Calculated properties

* bixbyite yttrium oxide, antimony interstitial, minimum-energy geometry along the jump path: r²SCAN (remark: a rival form or path lies close; not checked against measurements) lowest eigenvalue of the elastic dipole tensor in charge state -1, with the Fermi level at the VBM (positive for lattice expansion) 13.1 eV, intermediate principal double-force moment of the defect (elastic dipole, positive = expansive), charge -1, Fermi level at the top of the valence band 30.6 eV, most positive principal value of the elastic dipole tensor for charge state -1, Fermi level pinned at the VBM (positive for an expansive defect) 36.0 eV
* monoclinic HfO2 [P21/c], Ba on Hf's site next to N on O's site, in its lowest form at each charge: HSE06 (remark: not checked against measurements) lowest eigenvalue of the elastic dipole tensor in charge state -1, with the Fermi level at the VBM (positive for lattice expansion) 21.7 eV, intermediate principal double-force moment of the defect (elastic dipole, positive = expansive), charge -1, Fermi level at the top of the valence band 23.7 eV, most positive principal value of the elastic dipole tensor for charge state -1, Fermi level pinned at the VBM (positive for an expansive defect) 35.5 eV
* alpha-Al2O3 [R-3c], Mg on Al's site next to Si on Al's site, in its lowest form at each charge: r²SCAN (remark: the pair may not be bound; not checked against measurements) lowest eigenvalue of the elastic dipole tensor in charge state -2, with the Fermi level at the VBM (positive for lattice expansion) 7.0 eV, intermediate principal double-force moment of the defect (elastic dipole, positive = expansive), charge -2, Fermi level at the top of the valence band 29.2 eV, most positive principal value of the elastic dipole tensor for charge state -2, Fermi level pinned at the VBM (positive for an expansive defect) 31.6 eV
* GaP (gallium phosphide), silver-for-gallium substitution, lowest formation energy configuration for each q: r²SCAN (remark: not checked against measurements) lowest eigenvalue of the elastic dipole tensor in charge state -1, with the Fermi level at the VBM (positive for lattice expansion) -1.4 eV, intermediate principal double-force moment of the defect (elastic dipole, positive = expansive), charge -1, Fermi level at the top of the valence band 4.0 eV, most positive principal value of the elastic dipole tensor for charge state -1, Fermi level pinned at the VBM (positive for an expansive defect) 4.0 eV